crystal & symmetry & case & method & surface energy γ [J m⁻²] \\
\hline
monoclinic Na2ZnSnO4 & P2/m & (111) surface & r²SCAN+rVV10 & 0.9 \\
tetragonal ordered Cd0.5Zn0.5Se & I-42d & (102) surface & r²SCAN & 0.4 \\